{"compound": "triclinic Ga7N3Sb2As2", "space_group": "P1", "method": "optB88-vdW", "remark": "doubtful: it includes the strain energy of another functional's geometry", "mixing energy relative to Ga7N3As4 and Ga7N3Sb4 in the R3 structure [meV/atom]": 16.56}